crystal, functional, remark, "Ea along [001], with any defect formation energy included [eV]", "Ea along [12̄0], with any defect formation energy included [eV]", "activation energy difference relative to bulk diffusion, along the easiest direction [eV]", "Qgb,min − Q_bulk + E_seg [eV]"
GB diffusion of C in the Σ5 (210)[001] symmetric tilt GB of fcc Ir, RPBE, the same calculation in r2SCAN missed its lab check, 0.79, 1.32, -0.69, -2.22